1. BiAuO2 (space group P21/m): r²SCAN net moment 0.00 μB per atom
2. Ti2CaRaO6 (space group P4/mmm): derived from a search for surface states (r2SCAN) (remark: may differ on a face or cut of like energy) share of the crystal's semilocal gap that the face keeps 88 %
3. VMnCuO4 (space group Cmcm): r2SCAN+U shear modulus 42 GPa, Young's modulus 114 GPa
4. HgAgF4 (space group I4/mcm): HSE06 calculated band gap 2.62 eV